[r2SCAN] Zn2MoO4 (C2/c), uniaxial strain ε = +2.4% along [010]: hole eff. mass (directional harmonic avg.) = 0.380 mₑ, strain energy per atom = 1.360 meV/atom, σ_uniaxial (tensile > 0) = 1.673 GPa